DFT results

## SiO2(101) (α-cristobalite, 4.9 single silanols/nm²), band of the Zr-O stretch of OH bonded to Zr (the higher in wavenumber of 2 such; one mode per cell) at the reacting site before the step Zr-O-H* + Hf(NMe2)4 → Zr-O-Hf(NMe2)3* + HNMe2 (earlier: ZrCl4 binds at O-H and loses Cl as HCl, then H2O replaces the grafted group's Cl with OH, releasing HCl (three times)), cell area 1.6 nm²
PBEsol results
remark: not checked against measurements; less sure, as it couples to atoms that were held; rough, from few k-points
infrared intensity (per cell, summed over both in-plane directions): 230 km/mol

## m-HfO2, complex formed by interstitial Li and a C atom occupying an O lattice site, q = +1, 4-fold coordinated O site, host O–Hf bond lengths 2.14–2.25 Å
r2SCAN results
remark: such values missed their lab check, which had only other elements; the frozen core may make Hf's shifts 10 to 20% too large
initial-state Hf 4f binding-energy shift from the perfect crystal (one atom 2.1 Å from the defect's centre): -0.30 eV
initial-state Hf 4f binding-energy shift from the perfect crystal (one atom 2.2 Å from the defect's centre): -0.37 eV
initial-state Hf 4f binding-energy shift from the perfect crystal (one atom 2.3 Å from the defect's centre): 0.20 eV
initial-state Hf 4f binding-energy shift from the perfect crystal (one atom 3.4 Å from the defect's centre): 0.02 eV
initial-state Hf 4f binding-energy shift from the perfect crystal (one atom 3.5 Å from the defect's centre): 0.14 eV
initial-state Hf 4f binding-energy shift from the perfect crystal (one atom 3.7 Å from the defect's centre): 0.23 eV